## SiSn [P-3m1, trigonal], -2% strain applied along the [11-20] axis
CHGNet 0.3.0 (machine-learned potential) results
strain-induced change in total energy: 1.657 meV atom⁻¹
uniaxial stress (tension positive): -0.933 GPa

## manganese tetraboride [Immm, orthorhombic]
PBEsol+DMFT results
largest screened d-shell local moment in the paramagnetic phase: 0.454 μB
maximum instantaneous local moment of a d shell: 1.800 μB
quasi-particle mass in units of the bare band mass: 1.981